Calculations on the dissociation of SiH3* into SiH2* and H* on the Si-terminated HfSi(210) surface (lattice parameters b < c < a) with rev-vdW-DF2 yield a Si-H distance in the transition state (breaking bond) of 1.98 Å, a magnitude of the transition state's imaginary frequency (rigid slab) of 550 cm-1, a net Bader charge on the adsorbate in the transition state of -0.71 e and a zero-point correction to the forward barrier of -0.08 eV.
Calculations on the reaction Si3H8* → SiH3SiH2SiH2* + H* on Si-terminated PtSi(011) (axes b < a < c) precovered with 3.8 CH2CHCH2 per nm² (1.58 nm² cell) with rev-vdW-DF2 (remark: the saddle has no imaginary mode on a rigid slab) yield a Si-H distance in the transition state (breaking bond) of 1.79 Å, a net Bader charge on the adsorbate in the transition state of 0.11 e and a zero-point correction to the forward barrier of -0.04 eV.
Calculations on SiH2Cl2* ⟶ SiHCl2* + H* on a 8.9 nm⁻² Cl-precovered, Si-terminated IrSi(011) surface (b < a < c) (surface cell area 1.57 nm²) with rev-vdW-DF2 yield a Si-H distance in the transition state (breaking bond) of 1.73 Å, a magnitude of the transition state's imaginary frequency (rigid slab) of 98 cm-1, a net Bader charge on the adsorbate in the transition state of 0.09 e and a zero-point correction to the forward barrier of -0.03 eV.
Calculations on SiH3N(CH3)2(a) → SiH2N(CH3)2(a) + H(a) on Si-terminated Mo3Si(110) predosed to a coverage of 17.7 Mo atoms/nm² (surface cell area 1.35 nm²) with rev-vdW-DF2 (remark: the saddle is mainly another motion than the bond's breaking) yield a Si-H distance in the transition state (breaking bond) of 1.57 Å, a magnitude of the transition state's imaginary frequency (rigid slab) of 504 cm-1, a net Bader charge on the adsorbate in the transition state of -0.83 e and a zero-point correction to the forward barrier of -0.05 eV.
With rev-vdW-DF2, we obtain for the dissociation of adsorbed SiH3Cl into adsorbed SiH2Cl and adsorbed H on the Si-terminated (111) surface of CoSi2 precovered with 4.0 cyclopentadienyl (Cp) per nm² (surface cell area 1.49 nm²) (remark: the layer has a lower arrangement that the search missed; the saddle has no imaginary mode on a rigid slab; the surface itself rearranges; the layer rearranges into a lower form than its reference; DFT didn't follow the whole path; the saddle is mainly another motion than the bond's breaking) a Si-H distance in the transition state (breaking bond) of 1.91 Å, a net Bader charge on the adsorbate in the transition state of -0.48 e and a zero-point correction to the forward barrier of -0.01 eV.
With rev-vdW-DF2, we obtain for the dissociation of adsorbed Si3H8 into adsorbed SiH3SiHSiH3 and H on the Si-terminated C54-TiSi2(111) surface precovered with 3.7 N(CH3)2/nm² (surface cell area 1.36 nm²) (remark: the layer rearranges into a higher form than its reference, and a lower one may exist) a Si-H distance in the transition state (breaking bond) of 2.15 Å, a magnitude of the transition state's imaginary frequency (rigid slab) of 423 cm-1, a net Bader charge on the adsorbate in the transition state of -0.87 e and a zero-point correction to the forward barrier of -0.04 eV.
With rev-vdW-DF2, we obtain for SiHCl3(a) → SiCl3(a) + H(a) on Si-terminated NbSi2(10-12) predosed to a coverage of 5.2 I atoms/nm² (surface cell area 1.53 nm²) a Si-H distance in the transition state (breaking bond) of 1.64 Å, a magnitude of the transition state's imaginary frequency (rigid slab) of 173 cm-1, a net Bader charge on the adsorbate in the transition state of -0.36 e and a zero-point correction to the forward barrier of -0.10 eV.
Calculations on SiH3N(CH3)2(a) → SiH2N(CH3)2(a) + H(a) on Si-terminated TaSi2(10-12) predosed to a coverage of 15.7 F atoms/nm² (surface cell area 1.53 nm²) with rev-vdW-DF2 (remark: the layer has a lower arrangement that the search missed; the barrier may be too high, as the path starts above the reactants' lowest state; the surface itself rearranges; counts from the reactant's rearranged layer; the top may be too high, as its layer is in a higher form than the reactant's; the search may have missed a lower arrangement of the layer; may include a further rebuilding of the surface) yield a Si-H distance in the transition state (breaking bond) of 2.21 Å, a magnitude of the transition state's imaginary frequency (rigid slab) of 289 cm-1, a net Bader charge on the adsorbate in the transition state of 0.26 e and a zero-point correction to the forward barrier of -0.05 eV.